Simulation summary

InGaAsP [P-4m2], -1.5% uniaxial strain along [001] / PET-OMat-S (machine-learned potential) / lowest optical phonon at the zone centre (negative if imaginary): 51.38 cm⁻¹
In5As4Sb [R3m], at 1.5 GPa / DFT-PBEsol / lowest optical phonon at the zone centre (negative if imaginary): 25.47 cm⁻¹